[RPBE//r2SCAN+rVV10] clean Cu2O(111), reaction Cu* + TiCl4(g) → [1 Ti in Cu's place, with 3 Cl adsorbed]* + CuCl(g) at a top Cu atom (originally bonded to 1 O), 1.24 nm² surface cell (remark: not checked against measurements; a state may be metastable): reaction energy of the conversion = -0.54 eV
[rev-vdW-DF2//r2SCAN+rVV10] bare α-Al2O3(0001), reaction Al* + SiF4(g) → [1 Si in Al's place, with 1 F adsorbed]* + AlF3(g) at a top Al atom (originally bonded to 3 O), 1.37 nm² cell (remark: not checked against measurements): reaction energy of the conversion = -0.90 eV
[ωB97M-V//r2SCAN+rVV10] clean monoclinic HfO2(-111) surface, reaction Hf* + SiBr4(g) → [1 Si in Hf's place]* + HfBr4(g) at a top Hf atom (originally bonded to 6 O), 1.31 nm² surface cell (remark: not checked against measurements): reaction energy of the conversion = 1.05 eV
[rev-vdW-DF2//r2SCAN+rVV10] (110) face of rutile SnO2 without adsorbates, reaction Sn* + HfCl4(g) → [1 Hf in Sn's place]* + SnCl4(g) at a top Sn atom (originally bonded to 5 O), 1.29 nm² surface cell (remark: not checked against measurements; sensitive to the slab's thickness): reaction energy of the conversion = -0.97 eV